Simulation summary

Crystal  System  Theory  Remark  Result
wurtzite-structure AlN with 8.33% of its cation sites occupied by Sc  (0001) film at +1% biaxial strain, one quasi-random Al44Sc4N48 cell, uniform polarization reversal through the layered hexagonal structure  LDA  not checked against measurements  switching barrier 267.4 meV per formula unit; energy of the reversed state relative to the start, with the dopants left in place 0.0 meV per formula unit
wurtzite GaN with substitutional Ca on 6.25% of cations, charge-compensated by N vacancies on 2.08% of the N sublattice  stress-free, one quasi-random Ga45Ca3N47 cell, lowest unconstrained path found for polarization reversal in 48 formula units  LDA  not checked against measurements  switching barrier 103.9 meV per formula unit
wurtzite-structure GaN with 16.7% of its cation sites occupied by Lu  (0001) film at 0% biaxial strain, one quasi-random Ga40Lu8N48 cell, lowest unconstrained path found for polarization reversal in 48 formula units  r²SCAN  not checked against measurements  switching barrier 96.3 meV per formula unit
wurtzite Al₀.₆₇Sc₀.₃₃N co-doped with Ca (4.17% of cation sites) and Si (4.17% of cation sites)  stress-free, one quasi-random Al28Sc16Si2Ca2N48 cell, uniform polarization reversal through the layered hexagonal structure  GGA-PBEsol  not checked against measurements  switching barrier 66.1 meV per formula unit; energy of the reversed state relative to the start, with the dopants left in place 8.0 meV per formula unit; spontaneous polarization (half the charge switched along c) 109.4 μC/cm²
polar orthorhombic (Pca21) HfO2 with Y on 6.25% of the cation sites and F on 3.12% of the anion sites  stress-free, one quasi-random Hf30Y2O62F2 cell, uniform polarization reversal with oxygen crossing the cation planes, through Pbcm  r²SCAN+rVV10  not checked against measurements  switching barrier 159.9 meV per formula unit; energy of the reversed state relative to the start, with the dopants left in place -0.1 meV per formula unit; spontaneous polarization (half the charge switched along c) 66.0 μC/cm²
wurtzite-structure AlN with 4.17% of its cation sites occupied by B  (0001) film at -1% biaxial strain, one quasi-random Al46B2N48 cell, lowest unconstrained path found for polarization reversal in 48 formula units  r²SCAN  not checked against measurements  switching barrier 87.6 meV per formula unit
polar orthorhombic (Pca21) Hf₀.₅Zr₀.₅O₂ with Ni on 9.38% of the cation sites and compensating vacancies on 4.69% of the O sites  stress-free, one quasi-random Zr15Hf14Ni3O61 cell, uniform polarization reversal with oxygen crossing the cation planes, through Pbcm  GGA-PBEsol  not checked against measurements  switching barrier 140.6 meV per formula unit; energy of the reversed state relative to the start, with the dopants left in place 37.8 meV per formula unit; spontaneous polarization (half the charge switched along c) 71.0 μC/cm²
wurtzite AlN co-doped with Ca (16.7% of cation sites) and V (8.33% of cation sites)  stress-free, one quasi-random Al36Ca8V4N48 cell, uniform polarization reversal through the layered hexagonal structure  HSE06 on r²SCAN+rVV10 geometries  not checked against measurements  switching barrier 238.8 meV per formula unit
wurtzite-structure GaN with 8.33% of its cation sites occupied by Sc  stress-free, one quasi-random Ga44Sc4N48 cell, uniform polarization reversal through the layered hexagonal structure  r²SCAN  not checked against measurements  switching barrier 418.1 meV per formula unit; energy of the reversed state relative to the start, with the dopants left in place 0.0 meV per formula unit
polar orthorhombic (Pca21) HfO2 with Zr on 75% of the cation sites, with the dopants filling adjacent cation planes in turn, normal to the polar phase's c axis  stress-free, Zr24Hf8O64 cell, lowest unconstrained path found for polarization reversal in 32 formula units  LDA  not checked against measurements; its saddle is one of uniform reversal  switching barrier 46.1 meV per formula unit
wurtzite GaN co-doped with Zn (4.17% of cation sites) and Ti (4.17% of cation sites)  stress-free, one quasi-random Ga44Zn2Ti2N48 cell, lowest unconstrained path found for polarization reversal in 48 formula units  LDA  not checked against measurements  switching barrier 118.0 meV per formula unit
wurtzite GaN with 4.17% Zn on the cation sublattice and 4.17% O on the anion sublattice  stress-free, one quasi-random Ga46Zn2N46O2 cell, lowest unconstrained path found for polarization reversal in 48 formula units  r²SCAN  not checked against measurements  switching barrier 111.5 meV per formula unit
o-HfO₂ (Pca2₁, polar)  (011) film at +2% biaxial strain, uniform polarization reversal with the polar and spacer layers swapping roles  LDA  not checked against measurements  switching barrier 86.4 meV per formula unit; spontaneous polarization (half the charge switched along c) 52.1 μC/cm²
wurtzite AlN co-doped with Mg (25% of cation sites) and Ta (12.5% of cation sites)  stress-free, one quasi-random Al30Mg12Ta6N48 cell, uniform polarization reversal through the layered hexagonal structure  LDA  not checked against measurements  switching barrier 45.1 meV per formula unit; energy of the reversed state relative to the start, with the dopants left in place -0.6 meV per formula unit; spontaneous polarization (half the charge switched along c) 122.1 μC/cm²
Pca2₁ ZrO₂ with 3.12% Ge on the cation sites  stress-free, one quasi-random Zr31GeO64 cell, uniform polarization reversal with the polar and spacer layers swapping roles  HSE06 on r²SCAN+rVV10 geometries  not checked against measurements  switching barrier 26.9 meV per formula unit
Pca2₁ ZrO₂ with 6.25% C on the cation sites  stress-free, one quasi-random Zr30C2O64 cell, uniform polarization reversal with oxygen crossing the cation planes, through Pbcm  r²SCAN+rVV10  not checked against measurements  switching barrier 194.6 meV per formula unit; energy of the reversed state relative to the start, with the dopants left in place 0.1 meV per formula unit; spontaneous polarization (half the charge switched along c) 71.2 μC/cm²
polar orthorhombic (Pca21) ZrO₂ with Sc on 6.25% of the cation sites and compensating vacancies on 1.56% of the O sites  (111) film at -3% biaxial strain, one quasi-random Zr30Sc2O63 cell, uniform polarization reversal through the tetragonal structure  LDA  not checked against measurements  switching barrier 12.5 meV per formula unit; energy of the reversed state relative to the start, with the dopants left in place -3.8 meV per formula unit; spontaneous polarization (half the charge switched along c) 53.6 μC/cm²
Si-substituted wurtzite GaN (cation-site fraction 18.8%) with compensating cation vacancies (cation-site fraction 6.25%)  stress-free, one quasi-random Ga36Si9N48 cell, uniform polarization reversal through the layered hexagonal structure  LDA  not checked against measurements  switching barrier 410.8 meV per formula unit; energy of the reversed state relative to the start, with the dopants left in place 9.5 meV per formula unit; spontaneous polarization (half the charge switched along c) 141.3 μC/cm²
wurtzite-structure GaN with 33.3% of its cation sites occupied by In  (0001) film at +3% biaxial strain, one quasi-random Ga32In16N48 cell, uniform polarization reversal through the layered hexagonal structure  LDA  not checked against measurements  switching barrier 382.9 meV per formula unit; energy of the reversed state relative to the start, with the dopants left in place 0.2 meV per formula unit; spontaneous polarization (half the charge switched along c) 114.9 μC/cm²
O-deficient orthorhombic Pca2_1 Hf₀.₅Zr₀.₅O₂ with uncompensated vacancies on 1.56% of the O sites  stress-free, one quasi-random Hf16Zr16O63 cell, uniform polarization reversal with the polar and spacer layers swapping roles  GGA-PBEsol  not checked against measurements  switching barrier 58.8 meV per formula unit; energy of the reversed state relative to the start, with the dopants left in place 7.8 meV per formula unit; spontaneous polarization (half the charge switched along c) 54.9 μC/cm²
wurtzite-structure GaN with 33.3% of its cation sites occupied by Y  (0001) film at -1% biaxial strain, one quasi-random Ga32Y16N48 cell, uniform polarization reversal through the layered hexagonal structure  r²SCAN  not checked against measurements  switching barrier 358.7 meV per formula unit; energy of the reversed state relative to the start, with the dopants left in place 1.1 meV per formula unit
Pca2₁ HfO₂ with 75% Zr on the cation sites  stress-free, one quasi-random Zr24Hf8O64 cell, uniform polarization reversal with oxygen crossing the cation planes, through Pbcm  LDA  not checked against measurements  switching barrier 139.2 meV per formula unit; energy of the reversed state relative to the start, with the dopants left in place 0.0 meV per formula unit; spontaneous polarization (half the charge switched along c) 66.4 μC/cm²
wurtzite AlN with Gd on 8.33% of the cation sites  (0001) film at -1% biaxial strain, one quasi-random Al44Gd4N48 cell, uniform polarization reversal through the layered hexagonal structure  r²SCAN+rVV10  not checked against measurements  switching barrier 500.6 meV per formula unit; energy of the reversed state relative to the start, with the dopants left in place 0.8 meV per formula unit
Pca2₁ HfO₂ with 25% Ce on the cation sites  stress-free, one quasi-random Hf24Ce8O64 cell, lowest unconstrained path found for polarization reversal in 32 formula units  HSE06 on r²SCAN+rVV10 geometries  not checked against measurements  switching barrier 19.8 meV per formula unit
Hf₀.₅Zr₀.₅O₂:(La,Ta) in the polar Pca2₁ phase, on 12.5% and 12.5% of cation sites respectively  stress-free, one quasi-random Hf12Zr12La4Ta4O64 cell, lowest unconstrained path found for polarization reversal in 32 formula units  r²SCAN+rVV10  not checked against measurements; the polar phase is strongly distorted  switching barrier 0.4 meV per formula unit
wurtzite-structure AlN with 16.7% of its cation sites occupied by In  (0001) film at -3% biaxial strain, one quasi-random Al40In8N48 cell, lowest unconstrained path found for polarization reversal in 48 formula units  LDA  not checked against measurements  switching barrier 114.5 meV per formula unit
wurtzite-structure Al₀.₈₃Sc₀.₁₇N with 2.08% of its cation sites occupied by Lu  stress-free, one quasi-random Al39Sc8LuN48 cell, lowest unconstrained path found for polarization reversal in 48 formula units  LDA  not checked against measurements  switching barrier 77.8 meV per formula unit
polar orthorhombic (Pca21) Hf₀.₅Zr₀.₅O₂ with Sc on 6.25% of the cation sites and compensating vacancies on 1.56% of the O sites  (111) film at +2% biaxial strain, one quasi-random Hf15Zr15Sc2O63 cell, lowest unconstrained path found for polarization reversal in 32 formula units  GGA-PBEsol  not checked against measurements; the path passes a structure below both polar states  switching barrier 16.8 meV per formula unit
wurtzite-structure AlN with 27.1% of its cation sites occupied by Sc  (0001) film at +1% biaxial strain, one quasi-random Al35Sc13N48 cell, uniform polarization reversal through the layered hexagonal structure  r²SCAN  not checked against measurements  switching barrier 216.9 meV per formula unit; energy of the reversed state relative to the start, with the dopants left in place 2.9 meV per formula unit
polar orthorhombic (Pca21) ZrO₂ with Sb on 6.25% of the cation sites and compensating vacancies on 1.56% of the O sites  stress-free, one quasi-random Zr30Sb2O63 cell, uniform polarization reversal with the polar and spacer layers swapping roles  LDA  not checked against measurements  switching barrier 43.1 meV per formula unit; energy of the reversed state relative to the start, with the dopants left in place 24.8 meV per formula unit; spontaneous polarization (half the charge switched along c) 48.8 μC/cm²
wurtzite-structure Al₀.₆₇Sc₀.₃₃N with 8.33% of its cation sites occupied by Y  (0001) film at +2% biaxial strain, one quasi-random Al28Sc16Y4N48 cell, lowest unconstrained path found for polarization reversal in 48 formula units  r²SCAN+rVV10  not checked against measurements  switching barrier 42.7 meV per formula unit
wurtzite AlN with Mg on 16.7% of the cation sites and Ta on 8.33% of the cation sites  (0001) film at -1% biaxial strain, one quasi-random Al36Mg8Ta4N48 cell, uniform polarization reversal through the layered hexagonal structure  HSE06 on r²SCAN+rVV10 geometries  not checked against measurements  switching barrier 393.3 meV per formula unit